DFT results

Task: estimate the HSE06 on r2SCAN geometries result for a Ga atom (bonded to 4 O; 3.09 Å from the defect) at interstitial H (charge -1; as a hydroxyl; nearest metals Zn at 2.5 Å, In at 2.7 Å, Ga at 2.9 Å, In at 3.0 Å and In at 3.0 Å) in a-InGaZnO4 (cooling rate 270 K/ps) (remark: such values missed their lab check; a learned potential made the glass; it may ionize in a larger cell; metals trap two of the electrons, and in HSE06 such forms are almost never as stable as charge +1).
Answer: quadrupole coupling C_Q of ⁷¹Ga -19.2 MHz

Task: estimate the HSE06 on r2SCAN geometries result for a Ga atom (bonded to 4 O at 1.81 to 1.91 Å) in amorphous In-Ga-Zn oxide (In:Ga:Zn = 1:3:2) (defect-free, quenched sample 1) (remark: such values missed their lab check; a learned potential made the glass).
Answer: quadrupole coupling C_Q of ⁷¹Ga -22.9 MHz

Task: estimate the r²SCAN result for a Ga atom (bonded to 4 O; 3.58 Å from the defect) at an O vacancy (charge +2; the missing O was bonded to 1 In and 2 Zn; nearest metals Zn at 2.2 Å, In at 2.6 Å, Zn at 2.9 Å, Zn at 3.2 Å and In at 3.2 Å) in amorphous In-Ga-Zn oxide (In:Ga:Zn = 3:1:2) (remark: such values missed their lab check; a learned potential made the glass).
Answer: quadrupole coupling C_Q of ⁷¹Ga -12.6 MHz and field-gradient asymmetry η 0.65

Task: estimate the r²SCAN result for a Ga atom (bonded to 4 O and 1 H; to 4 O without the defect; 2.04 Å from the defect) at an O vacancy holding one H (charge -1; as H on metal; the missing O was bonded to 3 Ga; nearest metals Ga at 2.1 Å, Ga at 2.2 Å, Ga at 2.3 Å, Ga at 3.1 Å and Ga at 3.7 Å) in In-Ga-O in the amorphous phase (In:Ga at. ratio 1:5) (remark: such values missed their lab check; a learned potential made the glass; metals trap two of the electrons, and in HSE06 such forms are almost never as stable as charge +1; includes a lasting rearrangement of the glass).
Answer: quadrupole coupling C_Q of ⁷¹Ga 19.1 MHz and field-gradient asymmetry η 0.86

Task: estimate the r²SCAN result for a Ga atom (bonded to 4 O at 1.79 to 1.92 Å) in Ga-Zn-O in the amorphous phase (Ga:Zn at. ratio 5:1) (pristine, quenched model 2) (remark: such values missed their lab check; a learned potential made the glass).
Answer: quadrupole coupling C_Q of ⁷¹Ga 23.6 MHz and field-gradient asymmetry η 0.76

Q: What does LAK on r2SCAN geometries give for a Ga atom (bonded to 4 O at 1.80 to 1.87 Å) in In-Ga-Zn oxide (amorphous, 1:1:4 metal atomic ratio) (pristine, quenched model 3) (remark: such values missed their lab check; a learned potential made the glass)?
A: The quadrupole coupling C_Q of ⁷¹Ga is -17.3 MHz.

Task: estimate the LAK on r2SCAN geometries result for a Ga atom (bonded to 6 O at 1.92 to 2.04 Å) in In-Ga-Zn oxide (amorphous, 1:4:1 metal atomic ratio) (pristine, quenched model 2) (remark: such values missed their lab check; a learned potential made the glass).
Answer: quadrupole coupling C_Q of ⁷¹Ga -6.5 MHz

Task: estimate the HSE06 on r2SCAN geometries result for a Ga atom (bonded to 5 O at 1.81 to 2.11 Å) in amorphous In-Ga oxide (In:Ga = 1:1) (defect-free, quenched sample 4) (remark: such values missed their lab check; a learned potential made the glass).
Answer: quadrupole coupling C_Q of ⁷¹Ga -19.7 MHz

Q: What does r2SCAN with semicore states give for a Ga atom (bonded to 4 O at 1.80 to 1.85 Å) (the higher in coupling of 2 such) in amorphous form of Ga2O3 (pristine, quenched model 4) (remark: such values missed their lab check; a learned potential made the glass)?
A: The quadrupole coupling C_Q of ⁷¹Ga is 10.4 MHz.

Task: estimate the HSE06 on r2SCAN geometries result for a Ga atom (bonded to 4 O; 3.97 Å from the defect) at interstitial H (charge -1; as H on metal; nearest metals Ga at 1.6 Å, In at 2.5 Å, Zn at 3.3 Å, Zn at 3.3 Å and In at 3.3 Å) in In-Ga-Zn oxide (amorphous, 2:2:1 metal atomic ratio) (remark: such values missed their lab check; a learned potential made the glass; usually not the lowest form at this charge).
Answer: quadrupole coupling C_Q of ⁷¹Ga -17.6 MHz

Task: estimate the LAK on r2SCAN geometries result for a Ga atom (bonded to 4 O at 1.83 to 1.90 Å) in In-Ga-Zn oxide (amorphous, 1:1:2 metal atomic ratio) (pristine, quenched model 1) (remark: such values missed their lab check; a learned potential made the glass; the sign means little, as η is near 1).
Answer: quadrupole coupling C_Q of ⁷¹Ga 15.7 MHz